compound  symmetry  theory  net magnetization [Bohr magnetons per atom]
tetragonal CoPtMnNi  No. 99  SCAN  1.7